Computed values

Be13 Pr1 (Fm-3c) by r2SCAN meta-GGA → imaginary part of the interband dielectric function at 3 eV 13, imaginary part of the interband dielectric function at 5 eV 11
Cu2 Sc1 Zn9 (P6/mmm) by r2SCAN meta-GGA → imaginary part of the interband dielectric function at 0.5 eV 100, imaginary part of the interband dielectric function at 0.75 eV 65, imaginary part of the interband dielectric function at 1 eV 47, imaginary part of the interband dielectric function at 1.25 eV 34, imaginary part of the interband dielectric function at 1.5 eV 36, imaginary part of the interband dielectric function at 2 eV 29
Ni8GaAs2 (C2/m) by r2SCAN meta-GGA → imaginary part of the interband dielectric function at 3 eV 10, imaginary part of the interband dielectric function at 5 eV 7.5
Au4 Cu2 Ga1 Sb1 (R-3m) by r2SCAN meta-GGA → imaginary part of the interband dielectric function at 3 eV 11, imaginary part of the interband dielectric function at 5 eV 5.7
B2 Os1 W2 (Pnnm) by r2SCAN meta-GGA → imaginary part of the interband dielectric function at 3 eV 19, imaginary part of the interband dielectric function at 5 eV 14
As4 Pd6 Y1 (P-6m2) by r2SCAN meta-GGA → imaginary part of the interband dielectric function at 3 eV 11, imaginary part of the interband dielectric function at 5 eV 7.2
La2RuPdN (P4/mmm) by r2SCAN meta-GGA → imaginary part of the interband dielectric function at 3 eV 9.0, imaginary part of the interband dielectric function at 5 eV 7.1
B1 Co1 N1 Zr1 (P4/nmm) by r2SCAN meta-GGA → imaginary part of the interband dielectric function at 3 eV 13, imaginary part of the interband dielectric function at 5 eV 7.2
Ag1 Sn3 Y2 (Fmmm) by r2SCAN meta-GGA → imaginary part of the interband dielectric function at 3 eV 15, imaginary part of the interband dielectric function at 5 eV 6.9
Mg2In6Sn (P-1) by r2SCAN meta-GGA → imaginary part of the interband dielectric function at 3 eV 7.4, imaginary part of the interband dielectric function at 5 eV 1.5
TiMnIr2 (Fm-3m) by r2SCAN meta-GGA → imaginary part of the interband dielectric function at 3 eV 28, imaginary part of the interband dielectric function at 5 eV 12
Ir1 Rh1 Sr6 (Amm2) by r²SCAN+rVV10 → imaginary part of the interband dielectric function at 0.5 eV 34, imaginary part of the interband dielectric function at 0.75 eV 28, imaginary part of the interband dielectric function at 1 eV 22, imaginary part of the interband dielectric function at 1.25 eV 18, imaginary part of the interband dielectric function at 1.5 eV 16, imaginary part of the interband dielectric function at 2 eV 12
Au2 Ca1 Ga1 Ge1 (P4/nmm) by r2SCAN meta-GGA → imaginary part of the interband dielectric function at 0.5 eV 51, imaginary part of the interband dielectric function at 0.75 eV 42, imaginary part of the interband dielectric function at 1 eV 23, imaginary part of the interband dielectric function at 1.25 eV 17, imaginary part of the interband dielectric function at 1.5 eV 13, imaginary part of the interband dielectric function at 2 eV 14
Ca1 Ga3 Ru2 (Cmcm) by r2SCAN meta-GGA → imaginary part of the interband dielectric function at 0.5 eV 82, imaginary part of the interband dielectric function at 0.75 eV 46, imaginary part of the interband dielectric function at 1 eV 28, imaginary part of the interband dielectric function at 1.25 eV 21, imaginary part of the interband dielectric function at 1.5 eV 18, imaginary part of the interband dielectric function at 2 eV 10
MgCoIr (Imma) by r2SCAN meta-GGA → imaginary part of the interband dielectric function at 0.5 eV 47, imaginary part of the interband dielectric function at 0.75 eV 33, imaginary part of the interband dielectric function at 1 eV 31, imaginary part of the interband dielectric function at 1.25 eV 37, imaginary part of the interband dielectric function at 1.5 eV 34, imaginary part of the interband dielectric function at 2 eV 25
Ca2CuGa7 (P-4m2) by r2SCAN meta-GGA → imaginary part of the interband dielectric function at 3 eV 20, imaginary part of the interband dielectric function at 5 eV 7.0
Al1 Ga1 Ni2 (P4/mmm) by r2SCAN meta-GGA → imaginary part of the interband dielectric function at 0.5 eV 9.2, imaginary part of the interband dielectric function at 0.75 eV 3.4, imaginary part of the interband dielectric function at 1 eV 2.0, imaginary part of the interband dielectric function at 1.25 eV 3.7, imaginary part of the interband dielectric function at 1.5 eV 4.3, imaginary part of the interband dielectric function at 2 eV 7.0
Ga2 Y1 Zn4 (Cmmm) by r2SCAN meta-GGA → imaginary part of the interband dielectric function at 0.5 eV 34, imaginary part of the interband dielectric function at 0.75 eV 35, imaginary part of the interband dielectric function at 1 eV 33, imaginary part of the interband dielectric function at 1.25 eV 30, imaginary part of the interband dielectric function at 1.5 eV 25, imaginary part of the interband dielectric function at 2 eV 30
Mg1 Sr1 (Pm-3m) by r2SCAN meta-GGA → imaginary part of the interband dielectric function at 3 eV 4.6, imaginary part of the interband dielectric function at 5 eV 1.3
F3 Zn1 (Pm-3m) by r2SCAN meta-GGA → imaginary part of the interband dielectric function at 3 eV 0.13, imaginary part of the interband dielectric function at 5 eV 0.03
Ag3 Au1 (Pmmn) by r2SCAN meta-GGA → imaginary part of the interband dielectric function at 0.5 eV 89, imaginary part of the interband dielectric function at 0.75 eV 24, imaginary part of the interband dielectric function at 1 eV 8.8, imaginary part of the interband dielectric function at 1.25 eV 4.6, imaginary part of the interband dielectric function at 1.5 eV 3.1, imaginary part of the interband dielectric function at 2 eV 2.5
Ca4 Cu1 Ni3 (Pmm2) by r2SCAN meta-GGA → imaginary part of the interband dielectric function at 0.5 eV 61, imaginary part of the interband dielectric function at 0.75 eV 36, imaginary part of the interband dielectric function at 1 eV 24, imaginary part of the interband dielectric function at 1.25 eV 18, imaginary part of the interband dielectric function at 1.5 eV 17, imaginary part of the interband dielectric function at 2 eV 13
Co2 Fe1 N1 Ni1 (P4/mmm) by r2SCAN meta-GGA → imaginary part of the interband dielectric function at 3 eV 13, imaginary part of the interband dielectric function at 5 eV 9.3
Ru1 Sc1 Ti2 (Immm) by r2SCAN meta-GGA → imaginary part of the interband dielectric function at 0.5 eV 47, imaginary part of the interband dielectric function at 0.75 eV 32, imaginary part of the interband dielectric function at 1 eV 29, imaginary part of the interband dielectric function at 1.25 eV 21, imaginary part of the interband dielectric function at 1.5 eV 25, imaginary part of the interband dielectric function at 2 eV 29